DFT results

Within HSE06 on r2SCAN geometries, an O vacancy (charge +1; the missing O was bonded to 1 In and 2 Ga; nearest metals In at 2.1 Å, Ga at 2.3 Å, Ga at 2.4 Å, In at 3.1 Å and Ga at 3.5 Å) in non-crystalline In-Ga oxide of metal composition In:Ga = 1:2 (remark: not checked against measurements; a learned potential made the glass; this form is never the stable one in HSE06) is found to have a standard deviation of the whole ESR pattern from In, Ga and H hyperfine splittings of 670.2 mT, a standard deviation of the whole ESR pattern from In, Ga and H hyperfine splittings (without the nucleus that adds most) of 19.6 mT and a participation ratio of the spin (as a share of a cell of about 180 atoms) of 0.020.

Within DFT (r2SCAN), an O vacancy (charge +1; the missing O was bonded to 1 In, 1 Ga and 2 Zn; nearest metals Ga at 1.9 Å, Zn at 1.9 Å, In at 2.1 Å, Zn at 2.4 Å and In at 3.3 Å) in amorphous In-Ga-Zn oxide (In:Ga:Zn = 1:1:2) (remark: not checked against measurements; a learned potential made the glass; it may ionize in a larger cell; this form is never the stable one in HSE06) is found to have a standard deviation of the whole ESR pattern from In, Ga and H hyperfine splittings of 45.8 mT, a standard deviation of the whole ESR pattern from In, Ga and H hyperfine splittings (without the nucleus that adds most) of 21.8 mT and a participation ratio of the spin (as a share of a cell of about 160 atoms) of 0.067.